DFT results

crystal; space group; theory; average volume per atom [Å³ per atom]
VSn2PtS8; P2, monoclinic; PBE+D3(BJ); 20.0